Simulation summary

crystal  symmetry  system  theory  remark  result
V3Cr4  R3m  -  r2SCAN  -  magnetic moment per atom 0.0 μB/atom
Cu16 Mg7 Re1 Sn8 Te32  I-42m  -  r2SCAN+rVV10  -  magnetic moment per atom 0.0 μB/atom
Au1 Ge1 P3 Si1  Cm  -  HSE06  -  ρ 5.46 g/cm3; E_hull (compound itself excluded from the hull) 62 meV per atom
CaMgAl intermetallic  Imma  -  r2SCAN+rVV10  -  modulus of elasticity in shear 33 GPa; E-modulus 80 GPa
lithium nickel iridium fluoride LiNiIrF6  P4_2nm  -  r2SCAN+U  -  calculated Eg^dir 2.65 eV
LaNiGa2 intermetallic  Cmmm  -  r2SCAN  -  atomic volume 20 Å³ per atom
yttrium nickel arsenide Y3Ni4As4  Immm  -  r2SCAN  -  modulus of elasticity in shear 64 GPa; E-modulus 164 GPa
potassium holmium copper selenide KHo2CuSe4  Cmcm  (130) surface  r2SCAN+rVV10  4f levels left out  E_vac − E_VBM 4.5 eV
Be2PH  R-3m  -  HSE06  -  calculated band gap Eg 2.4 eV
lanthanum tantalum nitride LaTaN3  P2_1/c  -  DD-r2SCANH with spin-orbit coupling  -  excess of the smallest direct bandgap over the fundamental bandgap at the DD-r2SCANH level 0.11 eV
strontium hafnium sulfide Sr2HfS4  Pbam  -  HSEsol  -  calculated band gap Eg 2.3 eV
yttrium aluminum molybdenum oxide Y11Al20MoO48  F222  -  r2SCAN0  -  calculated band gap Eg 3.8 eV
NiRh14 intermetallic  P4_2/mnm  -  r2SCAN  -  maximum local magnetic moment 1.14 μ_B; magnetization 0.75 T; Fermi-level spin polarization magnitude 1 %; lowest energy among non-FM spin configurations, referenced to FM 11 meV per magnetic atom
cesium molybdenum technetium sulfide CsMo2TcS3  P2_1/m  -  r2SCAN  -  B0 32 GPa
langasite-type La3Ga5SnO14  -  (11-21) surface  r2SCAN  -  γ_surf 1.1 J/m2
rhodium copper antimonide Rh2CuSb  Fm-3m  -  r2SCAN+rVV10  the magnetic order is undecided  magnetic moment per atom 0.1 μB/atom
rhombohedral Sb2Se3  R-3m  (0001) surface  r2SCAN+rVV10  -  γ_surf 0.2 J/m2
Cd1 Cu2 Ge1 S2 Te2  C2  -  r2SCAN+rVV10  -  B0 66 GPa
indium titanium oxide In2Ti2O7  C2/m  -  HSE06 (on a learned potential's structures, which DFT didn't relax again where its forces were small, with any size correction from that potential's own relaxations, and in HSE06's lattice)  -  HSE06-calculated migration energy Em of Cu_i along the easiest route 0.347 eV
Br5 Cs2 Nb1 Se1  I4mm  -  HSE06+D3  -  calculated Eg^dir 2.26 eV; calculated Eg (with SOC) 2.11 eV; ρ 4.73 g/cm3; E_hull (compound itself excluded from the hull) 29 meV per atom
zirconium titanium nitride ZrTi3N4  Cmmm  -  r2SCAN+rVV10  -  ρ 5.97 g/cm3; E_hull (compound itself excluded from the hull) 53 meV per atom; cohesive energy of the solid 6.96 eV atom⁻¹; N(EF) 0.41 per eV per atom
Ta5W3 intermetallic  P4/mmm  (104) surface  r2SCAN+rVV10  -  γ_surf 3.3 J/m2
SnTe  Pnma  Na on Sn's site  a hydrogen-like model (on r2SCAN+rVV10's band mass)  a hydrogen-like estimate  defect acceptor ionization energy EA − EV from DD-RSH-CAM 0.00 eV; deepest defect level from the nearest band edge (DD-RSH-CAM) 0.00 eV
Zn2GeTe4  I-42m  -  r2SCAN  -  atomic volume 31 Å³ per atom